Computed values

GaSb (gallium antimonide) (F-43m, cubic), Bi_Sb at the (111) CTB, rotational twin, charge state 0 by PBEsol on r2SCAN geometries (remark: not checked against measurements) => segregation energy (on the site nearest the fault plane, negative if bound) -0.009 eV
InGaZnO4 (amorphous), Ga atom (bonded to 6 O; 3.72 Å from the defect) at an O vacancy (charge +2; the missing O was bonded to 2 In, 1 Ga and 1 Zn; nearest metals Ga at 2.2 Å, Zn at 2.4 Å, In at 2.4 Å, In at 3.0 Å and Zn at 3.4 Å) by DFT (r2SCAN) (remark: not checked against measurements; a learned potential made the glass; without the cell's charged background, about 0.2 eV higher per unit of positive charge; with the core hole its sign may differ) => initial-state Ga 1s binding-energy shift (relative to its element's mean in the defect-free film) -0.14 eV, initial-state Ga 1s binding-energy shift (relative to the same atom without the defect) -0.16 eV
near-interface Ge dangling bond with two Si and one Ge back-bonds at SiO2 on strain-relaxed Si0.5Ge0.5(001), 0.9 Å into the Si0.5Ge0.5 from interface 1, total charge +1, reaction: Ge-H + H in a bond of the channel → bare Ge + H2 by DFT (r2SCAN) (remark: one path at one site in one model; the same calculation in HSE06 missed its lab check) => forward barrier 0.95 eV, reverse barrier 0.22 eV, reaction energy (final less initial state) 0.73 eV
XeF2 on bare TiO2 anatase (101), coverage 0.86 per nm², reacted: split into Xe (unbound) and 2 × F (on Ti), 2 Xe-F bonds opened by ωB97M-V//r2SCAN+rVV10 (remark: not checked against measurements; other products may be lower) => reactive adsorption energy from the gas (negative if exothermic) -2.06 eV
the gas-phase dissociative electron attachment e⁻ + SiHClBr → SiHBr⁻ + Cl by CCSD(T)//ωB97X-D3(BJ) (remark: not checked against measurements) => thermochemical threshold energy at 0 K 1.97 eV
cubic diamond (carbon), substitutional erbium dopant by DD-RSH-CAM => distance from the Er atom to its nearest neighbour, C (charge -1) 1.94 Å, displacement of the Er atom from the lattice site (charge -1) 0.10 Å
free-standing rock-salt (Fm-3m) MgO(210) slab with 9 cation layers, clean surface by r2SCAN+rVV10 (remark: not checked against measurements; the k-mesh can miss a band edge) => electron affinity (from the bulk band edge, mean of both faces) -0.11 eV
ferroelectric o-phase (Pca21) HfO2 (001) layer between two grounded Ti-terminated TiN (111) contacts, film of 8 cation layers, rocksalt TiN strained to the film lattice, monodomain with sharp interfaces, P relative to cubic fluorite, layers numbered from one interface to the other in the direction of P by r2SCAN+rVV10 (remark: not checked against measurements) => mean cation Bader charge in cation plane 1 2.18 e, mean cation Bader charge in cation plane 2 2.65 e, mean cation Bader charge in cation plane 3 2.65 e, mean cation Bader charge in cation plane 4 2.66 e, mean cation Bader charge in cation plane 5 2.66 e, mean cation Bader charge in cation plane 6 2.65 e
(Sc,Ta)-codoped Hf0.5Zr0.5O2 in the non-polar Pbcn phase, with Sc on 12.5% and Ta on 12.5% of cation sites, fully relaxed Hf12Zr12Sc4Ta4O64 supercell, one special quasi-random structure by HSE06 on r2SCAN+rVV10 geometries (remark: not checked against measurements) => energy relative to the polar Pca21 phase -17.3 meV per formula unit
a-SiO2 (free OH areal density 1.4 nm⁻²), one impact of a neutral 5 eV H atom, incidence along the surface normal, impact parameter 0.34 Å with respect to O at 0.6 Å depth and 1.46 Å with respect to Si at 1.2 Å depth, surface temperature 0 K, depth counted downward from the top host atom by r2SCAN molecular dynamics (remark: one trajectory, not a mean; a learned potential made the glass) => distance from the projectile to its nearest atom (at 0.3 fs) 2.82 Å, distance from the projectile to its nearest atom (at 2.3 fs) 2.20 Å, distance from the projectile to its nearest atom (at 4.4 fs) 1.58 Å, distance from the projectile to its nearest atom (at 6.7 fs) 1.00 Å, distance from the projectile to its nearest atom (at 8.2 fs) 0.77 Å, distance from the projectile to its nearest atom (at 9.9 fs) 1.02 Å
In-Ga-O in the amorphous phase (In:Ga at. ratio 3:1), O atom (bonded to 3 In and 1 Ga at 1.98 to 2.25 Å), non-defective cell, melt-quench realization 3 by DFT (r2SCAN) (remark: such values missed their lab check; a learned potential made the glass) => quadrupole coupling C_Q of ¹⁷O -2.49 MHz, field-gradient asymmetry η 0.86
normal spinel magnesium aluminate, cobalt dopant on a magnesium site by r2SCAN with HSE06 band edges (remark: a further charge may be stable; this method missed its lab check) => highest stable charge 2 e, lowest stable charge -1 e
Si (Fd-3m) with Al on 0.781% of the Si sites (3.9×10²⁰ cm⁻³), periodic array of neutral dopants, at the undoped r2SCAN lattice, no spin-orbit coupling by DFT (r2SCAN) (remark: the same calculation in HSE06 missed its lab check) => optical effective mass of the holes 0.360 m_e, unscreened plasma energy 1.22 eV
gaseous Mo(NtBu)⁺, quartet, cation of: (tert-butylimido)molybdenum by ωB97X-D3(BJ) => Mo-N distance 1.662 Å
gas-phase DEA pathway from Nb(NH2)2 to the fragment anion NH2⁻ and its neutral counterpart Nb(NH2) by r2SCAN-D4//ωB97X-D3(BJ) (remark: not checked against measurements) => thermochemical threshold energy at 0 K 3.28 eV
step NH* + O* → OH* + N* on the (110) facet of W by harmonic transition-state theory on r2SCAN+rVV10//rev-vdW-DF2 (remark: the same calculation in rev-vdW-DF2 missed its lab check on barriers) => log10 of the forward rate constant in s⁻¹ (200 °C, per site at unit coverages) -4.4, log10 of the forward rate constant in s⁻¹ (300 °C, per site at unit coverages) -1.3, log10 of the forward rate constant in s⁻¹ (400 °C, per site at unit coverages) 0.8, log10 of the backward rate constant in s⁻¹ (300 °C, per site at unit coverages) 7.7
H adatom on a freestanding 1T-phase SnS2 monolayer by dielectric-dependent range-separated hybrid r2SCAN => most stable charge with Fermi level in mid gap 1 e, highest stable charge 1 e, lowest stable charge -1 e
substitutional nitrogen impurity on a host site 0.8 Å below the stepped (10-15) face of ruthenium, nitrogen relaxes away from the ideal site by BEEF-vdW on rescaled rev-vdW-DF2 geometries (remark: the same calculation in rev-vdW-DF2 missed its lab check on pure metals; metastable, as a structure with a displaced host atom lies over 1 eV lower) => substitution energy (N taken from gaseous NH3 minus 3/2 H2, Ru returned to solid Ru) 1.91 eV, segregation energy (from the like site 3.9 Å deep, negative if this site is favored) -1.85 eV
fcc Cu(111)/N-terminated NaCl-type TiN(111) (15 atomic layers)/fcc Cu(111) stack, stack listed bottom to top, 13:9:13 surface unit cells, maximum strain 1%, twist between close-packed rows of successive crystals 14° then 14°, leads aligned by RPBE (remark: the same calculation in r2SCAN missed its lab check; an idealized interface) => work of adhesion (between the TiN and the upper Cu) 0.94 J/m²
zinc-blende SiGe, fluorine at an interstitial site next to a phosphorus dopant on a germanium site, alloy with ordered site occupancies, energetically preferred defect structure taken separately for each charge by hybrid DFT (HSE06) (remark: not checked against measurements) => change in formation energy at a hydrostatic volume change of -1.5% (charge 0) 17 meV, change in formation energy at a hydrostatic volume change of +1.5% (charge 0) -19 meV, change in formation energy at -2% biaxial strain in the (001) plane in the most favourable orientation (charge 0) 28 meV, change in formation energy at +2% biaxial strain in the (001) plane in the most favourable orientation (charge 0) -35 meV, change in formation energy at -1% strain under uniaxial stress along [110] in the most favourable orientation (charge 0) 6 meV, change in formation energy at +1% strain under uniaxial stress along [110] in the most favourable orientation (charge 0) -11 meV
Ta2V3Si (P63/mmc), r2SCAN structure by r2SCAN + SOC + Boltzmann transport with a constant mean free path (remark: the same calculation in r2SCAN missed its lab check) => apparent carrier density from the size of the mean Hall coefficient at 295 K 6.01 ×10²² cm⁻³, Hall mobility at 295 K per nm of mean free path 0.796 cm²/(V s)
CaF2 (calcium fluoride) (Fm-3m, cubic), 1/2[1-10](111) slip, cut between adjacent atomic planes with a spacing of 1.57 Å by LDA on r2SCAN geometries (remark: not checked against measurements) => unstable stacking fault energy (relaxed only along the normal) 1089 mJ/m²
h-boron nitride (P63/mmc, hexagonal), hydrogen at an interstitial site next to a magnesium dopant on a boron site, at the measured lattice, charge 0, Cs symmetry, atom: the defect's H, with 1 N and 1 Mg as neighbours by DFT (r2SCAN) => single-atom (Einstein) wavenumber (stiffest axis, with all other atoms held) 3246 cm-1, single-atom (Einstein) wavenumber (middle axis, with all other atoms held) 1139 cm-1, single-atom (Einstein) wavenumber (softest axis, with all other atoms held) 1048 cm-1
isolated system of one neutral chlorine atom and one neutral calcium atom, lowest state identified, spin-unrestricted SCF by scalar-relativistic MP2 (remark: unlike r2SCAN's) => net number of unpaired spins (0.8 Å apart) 1, net number of unpaired spins (1 Å apart) 1
fluorine substituting for oxygen in amorphous indium gallium zinc oxide (In:Ga:Zn = 3:1:1), O site originally coordinated by Zn (1.92 Å) and two In (2.06, 2.08 Å), EF at the CBM, referenced to ½F2 and ½O2 by HISS (remark: a learned potential made the glass; not checked against measurements; one site in one model) => formation energy (charge +1) -0.95 eV
orthorhombic HfO2 (Pbcn, nonpolar) doped with 6.25 cation% V and 3.12 anion% N, fully relaxed Hf30V2O62N2 supercell, one special quasi-random structure by DFT (r2SCAN) (remark: not checked against measurements) => energy relative to the polar Pca21 phase -1.3 meV per formula unit
NO(ads) on clean Ta(110), 0.81 intact molecules per nm² by rev-vdW-DF2 (remark: at best metastable, as a reacted form is lower in r2SCAN+rVV10) => shortest bond from adsorbate N to surface Ta 2.03 Å
isolated system of one neutral silver atom and one neutral iridium atom, classical trajectories on the repulsive branch of the lowest potential curve found, at the stated c.m. energy by scalar-relativistic LDA (remark: not checked against measurements) => momentum-transfer cross section (at 100 eV) 5.22 Å², momentum-transfer cross section (at 300 eV) 3.46 Å², momentum-transfer cross section (at 1000 eV) 2.04 Å², momentum-transfer cross section (at 3000 eV) 1.16 Å²
Ni ad-cluster of 5 atoms on Mo(110), lowest-energy structure found, unreacted with the surface by RPBE (remark: the same calculation in r2SCAN+rVV10 missed its lab check) => binding energy per atom against isolated adatoms (positive if bound) 0.18 eV, energy to detach one atom as an isolated adatom 0.17 eV, energy per atom relative to the bulk metal -0.14 eV, binding energy per atom against free atoms (positive if bound) 4.27 eV, energy to split into adsorbed clusters of 3 and 2 atoms 0.24 eV
isolated system of one neutral boron atom and one neutral xenon atom, classical trajectories on the repulsive branch of the lowest potential curve found, at the stated c.m. energy by scalar-relativistic MP2 (remark: not checked against measurements; less sure, as one determinant describes the pair poorly) => momentum-transfer cross section (at 300 eV) 1.64 Å², momentum-transfer cross section (at 1000 eV) 0.737 Å², momentum-transfer cross section (at 3000 eV) 0.306 Å²
bare Cu(111), ordered monolayer of the thiol C11H24S (R-SH → RS* + ½ H2, R = undecyl) by r2SCAN+rVV10 on rev-vdW-DF2 geometries (remark: this kind of calculation missed its lab check; without the metal adatoms that real thiolates bind) => packing density with the lowest energy per molecule (out of 3.64, 4.55 and 5.21) 3.64 molecules/nm²
hydroxylated bixbyite-type In2O3(111) (3.4 bridging OH nm⁻²), band of the O-H stretch of OH bonded to three In (one mode per cell) at the reacting site after the step O-H* + MoO2Cl2 → O-MoO2Cl* + HCl, supercell cross-section 1.8 nm² by DFT (PBEsol) (remark: such values missed their lab check in r2SCAN+rVV10; noisy force constants; the product may have lower forms) => harmonic wavenumber 3680 cm-1